Computed values

crystal & symmetry & functional & result \\
\hline
RbMo(SO4)2 & P-3 & r²SCAN+U shifted to the HSE06 gap & long-wavelength index of refraction 1.68; high-frequency dielectric constant ε$_{∞}$ 2.81; index of refraction at 589 nm 1.70; long-wavelength refractive-index anisotropy 0.011; Δn(589 nm) 0.012; Abbe number V$_{d}$ 47 \\
KO$_{7}$SeV$_{2}$ & Pnma, orthorhombic & r²SCAN+U & ρ$_{calc}$ 3.22 g/cm^3 \\
FMoO & P3m1, trigonal & r²SCAN+U+rVV10 shifted to the HSE06 gap & long-wavelength index of refraction 2.09; high-frequency dielectric constant ε$_{∞}$ 4.35; index of refraction at 589 nm 2.17; long-wavelength refractive-index anisotropy 0.253; Δn(589 nm) 0.289; Abbe number V$_{d}$ 13 \\
Si$_{2}$Ti$_{3}$ & P4/mbm, tetragonal & r2SCAN & ε$_{2}$^inter(0.5 eV) 39; ε$_{2}$^inter(0.75 eV) 35; ε$_{2}$^inter(1 eV) 32; ε$_{2}$^inter(1.25 eV) 24; ε$_{2}$^inter(1.5 eV) 21; ε$_{2}$^inter(2 eV) 18 \\
C$_{7}$H$_{4}$IN & P2$_{1}$/c, monoclinic & r²SCAN+rVV10 & mean C Bader volume 10.9 Å³; mean H Bader volume 6.5 Å³; mean N Bader volume 22.9 Å³; mean I Bader volume 43.5 Å³ \\
Ba$_{4}$Mn$_{2}$O$_{7}$ & Cmce, orthorhombic & r²SCAN+U & 44 component of the elastic stiffness tensor in Voigt notation 53.4 GPa; 55 component of the elastic stiffness tensor in Voigt notation 41.2 GPa; 66 component of the elastic stiffness tensor in Voigt notation 39.2 GPa \\
AlF$_{6}$Pd & P-1, triclinic & HSE06 & theoretical smallest direct band-gap energy E$_{g}$,dir 2.95 eV \\
MgNiPt4Ga2 & P4/mmm & r2SCAN & 3d-projected local density of states at the Fermi level per eV per nickel atom 0.52; 5d-projected local density of states at the Fermi level per eV per platinum atom 0.18; 4s-projected local density of states at the Fermi level per eV per gallium atom 0.017; 4p-projected local density of states at the Fermi level per eV per gallium atom 0.13 \\
N$_{2}$O$_{3}$Ti$_{3}$ & Cm, monoclinic & r²SCAN shifted to the HSE06 gap & index of refraction at 5° to the a-axis for a wavelength of 589 nm 2.62; refractive index (589 nm, nearly ⊥ ab plane) 2.81; RI at 589 nm (along b) 3.07 \\
F$_{8}$GaTl$_{5}$ & F-43m, cubic & r2SCAN & conduction-band density-of-states effective mass 3.9 m0; effective density of states for electrons at T = 300 K 1.9e+20 per cm³; energy distance from the lowest conduction band to the next 0.53 eV; m$_{h}$* 5.8 m0; hole density-of-states effective mass 11 m0; effective DOS N$_{v}$ (T = 300 K) 9.6e+20 per cm³ \\
Ba2AuGaN & P21/m & r²SCAN+rVV10 & bare Drude plasma energy 2.67 eV; minimum Drude plasma frequency over polarization directions 1.26 eV; lowest plasmon frequency 9.04 eV; absorptance averaged over the solar spectrum in the opaque limit 59 %; daylight transmittance of a 10 nm film 56 %; hyperbolic bandwidth 0.00 eV \\
Al$_{19}$Co$_{6}$Pr$_{2}$ & C2/m, monoclinic & r2SCAN & plasma energy ħω_p 2.18 eV; square root of the mean-square Fermi velocity 3.35 ×10⁵ m/s; interconnect figure of merit ρλ 38.2 ×10⁻¹⁶ Ω m²; lowest plasma frequency ω$_{p}$ 1.20 eV; maximum plasma frequency 3.15 eV; resistivity × MFP along the best axis 20.9 ×10⁻¹⁶ Ω m² \\
NiGeS & Pca21 & r²SCAN shifted to the HSE06 gap & theoretical absorption onset energy minus bandgap 0.49 eV; lowest photon energy with direct absorption coefficient α$_{dir}$ ≥ 10 μm⁻¹ 1.28 eV; absorption coefficient at 589 nm from direct transitions 43 per μm; ideal PCE at 0.5 μm absorber thickness (direct transitions only) 7.4 % \\
Ti8TaBi2 & C2/m & r2SCAN & shortest Ti–Ti bond length 2.70 Å; closest Ti–Ta contact distance 2.82 Å; closest Ti–Bi contact distance 2.88 Å \\
BaLaO$_{6}$RuZn & I-4, tetragonal & r2SCAN & volume per atom 12.8 Å³ per atom \\
Ni$_{7}$P$_{4}$Pr$_{2}$ & Pmn2$_{1}$, orthorhombic & r2SCAN & worst-axis ρ$_{0λ}$ 52.9 ×10⁻¹⁶ Ω m² \\